First-principles data

| Formula | Symmetry | System | Functional | min. optical phonon freq. at Γ (imag. as negative) [1/cm] |
|---|---|---|---|---|
| CaLiP | P63/mmc | - | r2SCAN meta-GGA | 109.4 |
| monoclinic hafnium triselenide | P2<sub>1</sub>/m | -0.5% equibiaxial strain in (001) | r²SCAN+D3(BJ) | 49.12 |
| rhombohedral Hg<sub>3</sub>ZnSe<sub>2</sub>Te<sub>2</sub> | R3m | - | Stillinger-Weber (force field) | 29.27 |
| Sn2Sc2Se5 | P-3m1 | - | DFT-LDA | 38.93 |